{"formula": "cubic spinel CdIn₂O₄", "case": "(001) plane strained biaxially by +2.4%, remaining dimensions unchanged", "xc": "GGA-PBE", "average nearest-neighbour interatomic distance [angstrom]": 2.238, "shortest center-to-vertex distance in the O coordination polyhedron [angstrom]": 2.230, "maximum distance from O to its first-shell neighbors [angstrom]": 2.281}